Computed values

K4Na4O2I3Cl in Amm2, #38; PBE0 (remark: doubtful: it includes the strain energy of another functional's geometry); energy of mixing from K2Na2OI2 and K2Na2OCl2 in the I4/mmm structure 9.583 meV/atom